AgZnInTe3 in C2221, (201) surface
functional: r2SCAN+rVV10
surface energy: 0.46 J/m2

AsSb3Zr5 in #193
functional: r2SCAN+rVV10
formation energy: -0.97 eV/atom

AsMn3 in #63
functional: r2SCAN meta-GGA
density: 7.03 g/cm³
energy above competing phases: 156 meV/atom
cohesive energy: 3.26 eV/atom
states at Fermi level: 0.53 per eV per atom

wurtzite-derived Mg2N3Sb
functional: HSE06 hybrid DFT
net magnetic moment: 0.00 μB/atom